Simulation summary

Crystal, Symmetry, Method, Remark, Formation energy referenced to the P4/nmm phases of YScTe and InScTe [meV atom⁻¹]
Y3InSc4Te4, I4mm, DFT-r2SCAN, doubtful: the cell and its end members may not have kept one structure, 63.06